Calculated properties

[LAK with a full core hole on r2SCAN geometries] a-InGaZnO (In:Ga:Zn = 2:1:2), O atom (neighbours Ga at 1.86 Å (which has 4 O), Ga at 1.92 Å (5 O), Zn at 1.97 Å (4 O)), defect-free, quenched sample 1, 1 eV broadening, energy scale calibrated to ZnO's measured peak (remark: such values missed their lab check; a learned potential made the glass): X-ray absorption onset E_onset at the O K edge (0.25 Mb criterion) = 532.55 eV, absorption-weighted mean photon energy ⟨E⟩ at the O K edge from 528 to 548 eV = 538.66 eV, position of the only O K-edge absorption peak = 535.4 eV
[LAK with a full core hole on r2SCAN geometries] amorphous InGaZnO4, O atom (neighbours Ga at 1.84 Å (which has 4 O), Ga at 2.09 Å (5 O), Zn at 2.25 Å (5 O), In at 2.25 Å (6 O)), defect-free, quenched sample 1, 1 eV broadening, energy scale calibrated to ZnO's measured peak (remark: such values missed their lab check; a learned potential made the glass): X-ray absorption onset E_onset at the O K edge (0.25 Mb criterion) = 532.09 eV, absorption-weighted mean photon energy ⟨E⟩ at the O K edge from 528 to 548 eV = 538.28 eV, position of the 1st of 2 absorption peaks at the O K edge = 533.5 eV, O K-edge XAS peak position (peak 2 of 2) = 538.2 eV
[LAK with a full core hole on r2SCAN geometries] a-InGaZnO (In:Ga:Zn = 1:1:4), O atom (neighbours Ga at 1.82 Å (which has 4 O), Zn at 1.98 Å (4 O), Zn at 2.04 Å (4 O), Zn at 2.13 Å (5 O)), defect-free, quenched sample 3, 1 eV broadening, energy scale calibrated to ZnO's measured peak (remark: such values missed their lab check; a learned potential made the glass): X-ray absorption onset E_onset at the O K edge (0.25 Mb criterion) = 532.26 eV, absorption-weighted mean photon energy ⟨E⟩ at the O K edge from 528 to 548 eV = 538.74 eV, position of the 1st of 2 absorption peaks at the O K edge = 535.8 eV, O K-edge XAS peak position (peak 2 of 2) = 538.7 eV
[r2SCAN with a full core hole] a-InGaZnO (In:Ga:Zn = 3:1:2), O atom (neighbours In at 2.13 Å (which has 6 O), In at 2.15 Å (6 O), In at 2.18 Å (5 O)), defect-free, quenched sample 2, 1 eV broadening, energy scale calibrated to ZnO's measured peak (remark: such values missed their lab check; a learned potential made the glass): X-ray absorption onset E_onset at the O K edge (0.25 Mb criterion) = 530.79 eV, absorption-weighted mean photon energy ⟨E⟩ at the O K edge from 528 to 548 eV = 537.80 eV, position of the 1st of 3 absorption peaks at the O K edge = 533.0 eV, O K-edge XAS peak position (peak 2 of 3) = 535.1 eV, oxygen K-edge NEXAFS peak position (3rd peak out of 3) = 539.0 eV